La3ScO6 (space group Cmc2_1, orthorhombic)
functional: DFT (r2SCAN)
calculated direct band gap: 4.39 eV

cobalt phosphosulfide (CoPS) (space group Pca2_1, orthorhombic)
functional: DFT (r2SCAN)
remark: signs depend on the cell's orientation
piezoelectric constant d15: 0.7 pC/N
piezoelectric constant d24: 0.3 pC/N
piezoelectric constant d31: 0.5 pC/N
piezoelectric constant d32: -0.3 pC/N
piezoelectric constant d33: -0.1 pC/N

BaNb(PO4)2 (space group C2/m, monoclinic)
functional: r2SCAN and HSE06
high-frequency relative permittivity: 2.95
ε_ionic: 8.23
index of refraction: 1.72
Δn: 0.049
R (below E_g): 0.070
electronic polarizability volume: 16.5 Å³ per formula unit

CaBi2 (space group Cmcm), electrons
functional: r2SCAN + spin-orbit coupling
remark: The undoped crystal's own electrons and holes change the coefficient by 10 μV/K or more up to 10²¹ per cm³ at 300 K, up to 10²¹ at 600 K and up to 10²¹ at 900 K, and the second set's often at heavier doping and lower temperature too. Those values hang on the overlap, and on giving electrons and holes the same relaxation time. r2SCAN can close a real gap
maximum PF/τ at 300 K: 8.8 ×10¹⁰ W/(m K² s)
maximum PF/τ at 600 K: 21 ×10¹⁰ W/(m K² s)
maximum PF/τ at 900 K: 27 ×10¹⁰ W/(m K² s)

La3Ge3Cl2 (space group C2/m)
functional: r2SCAN + spin-orbit coupling
remark: The undoped crystal's own electrons and holes change the coefficient by 10 μV/K or more up to 10²¹ per cm³ at 300 K, up to 10²¹ at 600 K and up to 10²¹ at 900 K, and the second set's often at heavier doping and lower temperature too. Those values, of which some even have their sign reversed, hang on the overlap, and on giving electrons and holes the same relaxation time. r2SCAN can close a real gap. HSE06 gives these bands no gap
intrinsic conductivity per unit relaxation time (σ/τ) at T = 300 K: 69 ×10¹⁸ per Ω m s
intrinsic conductivity per unit relaxation time (σ/τ) at T = 600 K: 68 ×10¹⁸ per Ω m s
intrinsic conductivity per unit relaxation time (σ/τ) at T = 900 K: 67 ×10¹⁸ per Ω m s

MgHgS2 (space group P3m1, trigonal)
functional: DFT (r2SCAN)
sum of the 0 K compliance matrix elements S11 and S12: 10.5 1/TPa
0 K compliance matrix element S13: -4.63 1/TPa
0 K compliance matrix element S33: 14.8 1/TPa

Y4MnOS6 (space group P63mc)
functional: r2SCAN and HSE06
remark: signs depend on the cell's orientation
piezoelectric constant d15: -22.2 pC/N
piezoelectric constant d31: 0.1 pC/N
piezoelectric constant d33: -1.5 pC/N

Sc4N2S3 (space group C2/m), at 600 K
functional: DFT (r2SCAN)
median phonon MFP for thermal transport: 16 nm
median group speed of heat-conducting phonon modes: 3.7 km/s
τ_median of heat-conducting phonons: 3.8 ps